Simulation summary

crystal; system; theory; remark; shortest bond length between an O atom of the adsorbate and an Hf atom of the surface [Å]; minimum H···O distance of the O–H···O hydrogen bonds donated by the adsorbate [Å]; largest change in O–H bond distance upon adsorption [Å]; largest change in C–O bond distance upon adsorption [Å]; largest Δr(C–C) upon adsorption [Å]
tBuCOOH adsorbed on hydroxylated monoclinic HfO2(-111), with 2.3 terminal OH and 2.3 bridging OH per nm²; coverage 0.76 per nm², intact; r2SCAN+rVV10; at best metastable, as a reacted form is lower in r2SCAN+rVV10; 2.21; 1.35; 0.121; -0.076; 0.010